When Fe$_{4}$Pt$_{4}$AlGa (space group P2/m, no. 10) is calculated with optB86b-vdW (remark: doubtful: it includes the strain energy of another functional's geometry), the alloy formation enthalpy from the C2/m parent compounds Fe$_{2}$Pt$_{2}$Al and Fe$_{2}$Pt$_{2}$Ga is -1.301 meV per atom.